First-principles data

Ni (Fm-3m) / DFT (PBEsol) / near-Fermi-level density of states (DOS, window half-width ≈ 0.2 eV): 1.666 states/eV per atom / average v$_{F}$: 2.832 10⁵ m/s / spin polarisation of the electronic states near the Fermi level: -80.31 % / VRH shear modulus G: 107.5 GPa / VRH-averaged elastic modulus E: 278.5 GPa / elastic stiffness c11: 315.3 GPa [lab value: shear modulus = 80 GPa, Young's modulus = 206 GPa (fcc), C11 = 247 GPa (fcc, 300 K)]
TaNiGe$_{2}$ (I4/mmm) / DFT (PBE) / near-Fermi-level density of states (DOS, window half-width ≈ 0.2 eV): 0.844 states/eV per atom / average v$_{F}$: 2.711 10⁵ m/s